First-principles data

We ran GGA-PBEsol on a single Mo adatom on a coherently strained Ru bilayer on a substrate of Cu(111) (remark: the adatom is partly embedded, or the surface buckles under it; probably depends on the cell's size; the added element's arrangement is assumed) and found that its ΔEex (exchange with a surface atom) is -0.069 eV.
When a Co adatom on Al(110) is calculated with r²SCAN+rVV10 (remark: the adatom is metastable, as it's lower once it enters or rearranges the surface), the ΔEex (exchange with a surface atom) is -0.603 eV.
We ran GGA-PBEsol on an Al adatom on W(211) and found that its ΔEex (exchange with a surface atom) is 0.828 eV.